ωB97M-V//ωB97X-D3(BJ) gives gaseous SiH3(StBu) (name: (tert-butanethiolato)silane) a change in cation energy upon geometry optimization from the neutral structure of -0.25 eV.
ωB97M-V//ωB97X-D3(BJ) predicts that gaseous RuO2Br (name: bromodioxoruthenium) (remark: a ground state's spin is unsure) has a change in cation energy upon geometry optimization from the neutral structure of -0.01 eV.
ωB97M-V//ωB97X-D3(BJ) gives gaseous MgH(vinyl) (name: hydrido(vinyl)magnesium) a change in cation energy upon geometry optimization from the neutral structure of -0.65 eV.
ωB97M-V//ωB97X-D3(BJ) predicts that gaseous NiF(dmamp) (name: (1-dimethylamino-2-methyl-2-propoxo)fluoronickel) (remark: spin-contaminated) has a change in cation energy upon geometry optimization from the neutral structure of -0.60 eV.